Si-O bond-breaking step in wet etching of Ti silicate by aqueous H3PO4 (cluster model Si(OH)3-OTi(OH)3), 3 extra explicit H2O, [etchant] = 1 M, associative pathway by ωB97M-V/C-PCM//B3LYP-D4 (remark: this method missed its lab check; the change with temperature is unreliable; a lower path may exist; the metal has fewer neighbors than in many solids, so may react far more easily than its film; the metal may hold too few waters; forms with a further bridge, which can be much lower, were left out) → base-10 logarithm of the per-bond Eyring rate in s⁻¹ at 80 °C and an etchant concentration of 1 mol L⁻¹ -0.7, base-10 logarithm of the per-bond Eyring rate in s⁻¹ at 160 °C and an etchant concentration of 1 mol L⁻¹ -0.4
gallium phosphide (GaP) in F-43m, Sc solute atom at an Ga lattice site, coherent TB on (111),, ortho-twin, in the 0 charge state by PBEsol on rescaled r2SCAN geometries (VASP) (remark: not checked against measurements) → ΔE_seg (site adjacent to the fault plane, nearest position, negative = segregation favored) -0.045 eV, segregation energy at the lowest-energy site near the fault (negative = bound) -0.056 eV
cyclo[CH(SiH3)CHCHCHCH] on Ru/Si-terminated RuSi(110) in the CsCl structure type by optB88-vdW//rev-vdW-DF2 (remark: the same calculation in rev-vdW-DF2 missed its lab check on binding energies) → harmonic-oscillator adsorption free energy at 10 Pa, 200 °C -0.66 eV, harmonic-oscillator adsorption free energy at 10 Pa, 300 °C -0.35 eV, harmonic-oscillator adsorption free energy at 10 Pa, 400 °C -0.04 eV
Rh(111) with adsorbed SiH3Cl and no other surface species or termination layer, coverage 1.01 per nm², reacted: split into SiCl (on Rh) and 3 × H (on Rh), 3 Si-H bonds opened by rev-vdW-DF2 → shortest adsorbate–surface Si–Rh distance 2.29 angstrom
amorphous TiO2 with 4.1 OH/nm², MoCl5 adsorbed on a full inhibitor layer of trimethoxy(propyl)silane (bound by Si(nPr)(OMe)3 + H* → SiC5H13O2* + CH4O; 2.0 per nm²), surface cell area 1.46 nm², p = 10 Pa by transition-state theory on HSE06-D3(BJ)//r2SCAN+rVV10 (remark: not checked against measurements; one patch of a glass that a learned potential made; with estimated vibrations) → lg θeq for molecular adsorption at 400 °C, with no reactions considered -7.0
gas-phase dissociative electron attachment e⁻ + In(C5Me5)Me → InMe⁻ + C5Me5 by PBE0-D3(BJ)//ωB97X-D3(BJ) (remark: not checked against measurements) → reaction threshold energy from thermochemistry at 0 K 0.73 eV
AlN in P63mc, ordered alloy with Be on 1 of 8 Al sites, wurtzite structure, neutral Al7BeN8 cell of symmetry P3m1, in shear on (10-10) along [-12-10], other stresses relaxed by RPBE (remark: not checked against measurements; earlier instabilities weren't tested) → theoretical strength in shear τth (first local maximum of the Cauchy stress) 15.5 GPa, engineering shear strain γ at the ideal shear strength 23.3 %, Δτ_ideal/τ_ideal(pure host) -14.0 %
elementary reaction chain-C6* → CCCC* + C2* on CoAl(110) (Al/Co termination), chain-C6: a chain of bare carbon atoms by harmonic transition-state theory on r2SCAN+rVV10//rev-vdW-DF2 (remark: the same calculation in rev-vdW-DF2 missed its lab check on barriers; the program warned about an electronic state; the barrier may be too low, as DFT didn't follow the whole path; the slab's lower magnetic state isn't used) → common logarithm of the rate constant of the back reaction in s⁻¹ per site, at 300 °C and unit coverages 0.9
aqueous conversion of [Ti(OH)3(H2O)3] (octahedral, doublet) to [Ti(OH)3(H2O)2] (trigonal bipyramidal, doublet), water gained or lost referenced to the liquid by r2SCAN-D4/SMD//B3LYP-D4 with no outer waters (remark: not checked against measurements) → ΔG⦵ at 25 °C 0.3 kJ/mol
wurtzite-structure Al0.67Sc0.33N with 4.17% of its cation sites occupied by Gd, σ = 0, single SQS configuration, Al30Sc16Gd2N48 by DFT-LDA → piezoelectrically stiffened longitudinal sound velocity along the c axis 8.04 km s⁻¹
amorphous InGaZnO4 with 6.9 OH groups/nm², surface Ga atom (bonded to 3 O, and to Cl of the adsorbate; 1.2 Å below the adsorbate-free surface's top heavy atom) beside reacted SiHCl3 (split into Cl2HSi (on O) and Cl (on Ga)), adsorbed at a surface density of 0.86 × 10¹⁴ per cm² by HSE06 ΔSCF on r2SCAN+rVV10 geometries (remark: its lab check passed, but had no case like this; one small patch, and a learned potential made the glass; the surface is metastable, as it has a lower form; other products may be lower) → ΔEB(Ga 2p3/2) relative to the substrate line 0.78 eV
gas-phase abstraction Pt(MeCp)(CH3)3 + Cl → Pt(MeCp)(CH2)(CH3)2 + HCl by ωB97X-D3(BJ) → entropy of reaction at 298 K and 1 bar 26.6 J/(mol K), ΔZPE_rxn -18.8 kJ/mol
the aqueous cleavage of the Si-C bond of Si(CH2SiH3)2F-CH2SiH3 (a cluster model of SiC or SiCO) by HF2⁻, 3 further explicit waters, etchant at 1 mol/L, an alternative to the lowest path found, associative path by PBE0-D3(BJ)/SMD//B3LYP-D4 (remark: this method missed its lab check) → Gibbs free energy of activation ΔG‡ at 25 °C for the greatest climb from the reactants or any previously reached minimum 164.1 kJ/mol
amorphous SiO2 with 4.1 OH per nm², reaction O-H* + SiH(NMe2)3 → O-SiH(NMe2)2* + HNMe2 (SiH(NMe2)3 = tris(dimethylamino)silane) at a full inhibitor layer of (dimethylamino)trimethylsilane (bound by SiMe3(NMe2) + H* → SiC3H9* + C2H7N; 2.8 per nm²), 1.45 nm² cell by HSE06-D3(BJ)//r2SCAN+rVV10 (remark: not checked against measurements; one patch of a glass that a learned potential made; the slab has a lower form) → reaction energy to the fully separated products, referenced to the separated reactants 0.39 eV
Σ51 (117)[1-10] symmetric tilt grain boundary in diamond-cubic C by r2SCAN meta-GGA (remark: not checked against measurements) → ideal brittle fracture energy of the perfect lattice on the GB planes 11.70 J m-2
a free-standing (10-11) film of 2 cation layers cut from hexagonal (P-3m1) La2O3, indexed on a 3.9 × 3.9 × 6.1 Å cell, bare by r2SCAN+rVV10 (remark: not checked against measurements; the film left that phase as it relaxed, and what it became depends on the search) → d_1,2 (cation layers numbered from the surface, mean of both surfaces) 0.594 angstrom
SiHBr on Si-terminated tetragonal WSi2(112) by rev-vdW-DF2 (remark: this method missed its lab check; the surface itself rearranges) → formation energy relative to SiH4(g), HBr(g) and H2(g) -1.59 eV
TiN (100), bare, reaction [CHO2]* + Ru(tmm)(CO)3 → [CHO2]Ru(tmm)(CO)2* + CO (Ru(tmm)(CO)3 = tricarbonyl(trimethylenemethane)ruthenium) at a full inhibitor layer of HCOOH (bound by HCOOH → CHO2* + ½ H2; 5.6 per nm²), in-plane cell area 1.78 nm² by rev-vdW-DF2//r2SCAN+rVV10 (remark: not checked against measurements; from a constrained structure, not a true saddle) → apparent activation energy relative to the separated reactants 1.97 eV, ETS − EIS, with the adsorbed state as initial state (IS) 2.43 eV
SrPdGe3 in I4mm, r2SCAN structure by r2SCAN meta-GGA → ⟨vF⟩ 8.67 ×10⁵ m/s
1H-WSe2 monolayer, free-standing, with one top-side Se point vacancy and one Al atom, initial adsorption site, atom arriving from below by r2SCAN+rVV10 (remark: this method missed its lab check) → h above the central plane of the sheet -3.48 angstrom
reaction 11/2 [Al(N(CH3)2)3]2(g) + RuF5(g) → RuAl6(s) + 5 Al(N(CH3)2)2F(g) + 23/2 HN(CH3)2(g) + 23/2 CH3NCH2(g) by ωB97M-V with measured sublimation enthalpies and rev-vdW-DF2's formation energy of the solid (remark: this method missed its lab check) → enthalpy of reaction at 298 K 16.94 eV
bare (110) face of tungsten, HfCl4 adsorbed on a full inhibitor layer of trimethylamine (bound by NMe3 → C3H8N* + ½ H2; 3.4 per nm²), less one molecule per cell,, in-plane cell area 1.48 nm² by transition-state theory on r2SCAN+rVV10 (remark: not checked against measurements; with estimated vibrations) → Arrhenius activation energy for molecular desorption (250 °C) 0.45 eV, log10 of the attempt frequency for molecular desorption in s⁻¹ at 250 °C 16.5, log10(k_des/s⁻¹) for molecular desorption at 150 °C 11.1, log10(k_des/s⁻¹) for molecular desorption at 250 °C 12.2, log10(k_des/s⁻¹) for molecular desorption at 350 °C 12.9
free pair of neutral hydrogen and iron atoms, lowest-lying state found, classical elastic scattering, repulsive part of the interaction, vs. relative kinetic energy by scalar-relativistic ωB97M-V (remark: not checked against measurements) → σm at 100 eV 0.745 Å², σm at 300 eV 0.348 Å², σm at 1000 eV 0.121 Å², σm at 3000 eV 0.0347 Å²
0.25 ML O(fcc)/Ir(111)-(2×2), surface Ir atom (bonded to 9 Ir, and to O of the adsorbate; 1.2 Å below the adsorbate-free surface's top heavy atom) beside intact adsorbed EtOH, adsorbed at a surface density of 0.98 × 10¹⁴ per cm² by r2SCAN ΔSCF on r2SCAN+rVV10 geometries → Ir 4f7/2 BE (vs. EF, one-point calibration to experiment) 60.45 eV, ΔEB(Ir 4f7/2) relative to the substrate line -0.36 eV, Ir 4f7/2 initial-state shift vs. the substrate line -0.39 eV, final-state component of the Ir 4f7/2 CLS (referenced to the substrate line) 0.03 eV
CuAl in C2/m, Cu vacancy, β = 125° by RPBE + transition-state theory with r2SCAN vibrations (remark: the same calculation in r2SCAN missed its lab check on diffusion in compounds) → log10 of the defect diffusion coefficient along the b axis in cm²/s at 300 °C -11.4
single Ru atom on freestanding graphene with a four-atom vacancy (one C atom and its three neighbours missing) by r2SCAN+rVV10 (remark: this method missed its lab check) → Eb at the lowest-energy site, relative to the free atom (positive = bound) 5.70 eV, energy at the most stable site relative to bulk Ru 0.98 eV, lowest-energy-site energy with respect to an adatom on the pristine monolayer -4.26 eV
B2 RuAl in Pm-3m, W on Al's site by RPBE (remark: not checked against measurements) → trace of the relaxation volume tensor 3.1 Å^3, slope of the defect formation energy versus biaxial strain in the (001) plane (tensile positive) -39 meV/%, strain derivative of the defect formation energy under uniaxial tension along [100] -13 meV/%
4H-silicon carbide in P6_3mc, Zn interstitial, 4H polytype, +2 charge state, free-carrier scattering neglected, directionally averaged by r2SCAN + T-matrix and Boltzmann transport (remark: this method missed its lab check on dopants that give free carriers; the defect's scattering is probably a little low) → critical defect concentration for a 10% drop in κL at 300 K 2.5e+18 cm^-3, critical defect concentration for a 50% drop in κL at 300 K 5.3e+19 cm^-3
H-terminated Si(001)-(2×1) under −1.5% in-plane strain, reaction Ge2H6(g) + H* → GeH3* + GeH4(g) (exchange with a surface group; the molecule's Ge atom gives one of its own H atoms to the leaving group, and takes the surface's) at a surface Si atom, in-plane supercell area 2.29 nm² by r2SCAN+rVV10 (remark: not checked against measurements) → adsorption energy before reaction (negative if bound) -0.32 eV, reaction energy with both reactants and products at infinite separation -0.14 eV, reaction energy ΔE, separated reactants → adsorbed products (before desorption) -0.29 eV, energy of desorption of the gaseous product 0.15 eV
β-Si3N4(0001) with 6.0 NH2 and 6.0 NH per nm², band of the antisymmetric C-H stretch of CH3 bonded to N (the higher in wavenumber of 2 such; 3 modes per cell) at the reacting site after the step N-H* + Hf(NMe2)4 → N-Hf(NMe2)3* + HNMe2, 1.5 nm² cell by rev-vdW-DF2 (remark: not checked against measurements; the product may have lower forms) → out-of-plane IR intensity per cell 3.0 km/mol
a-InGaZnO (In:Ga:Zn = 2:3:1) with one O atom replaced by N, averaged over 7 defect sites whose anion is coordinated to 1 In and 2 Ga, electron chemical potential at the CBM, atomic reservoirs ½N2 and ½O2 by HSE06 hybrid DFT (remark: a learned potential made the glass; not checked against measurements, and a related check on crystals missed; a single hole may be bound too weakly) → defect formation energy E^f[X^q] for q = 0 4.68 eV
NH3 on Ru(0001) precovered with 1.3 ethylbenzene molecules per nm², 1.59 nm² cell, PhEt: ethylbenzene by RPBE//rev-vdW-DF2 (remark: the same calculation in rev-vdW-DF2 missed its lab check on clean surfaces; the clean surface's cell may differ in width) → change in adsorption energy relative to the clean surface (positive = weaker binding) 0.22 eV